DFT results

| compound | system | theory | remark | segregation energy from the same sort of site in bulk RuAl (negative if bound) (most stable site) [eV] |
|---|---|---|---|---|
| symmetric Σ7 (321)[-111] tilt grain boundary in RuAl (CsCl structure) decorated with Cl on Al sites | areal solute density 1.0 atoms/nm² | PBEsol | not checked against measurements | -0.91 |